Computed values

Compound & Space group & Case & Theory & Mean atomic volume [A^3/atom] \\
\hline
TaMnCoAl & F-43m, No. 216 & (110)-plane biaxial strain: +0.8% & PET-OMat-S+D3(BJ) (machine-learned potential) & 13 \\
SrN6 & P2_1/m, No. 11 & uniaxial strain ∥ [100]: +1% & r²SCAN & 14 \\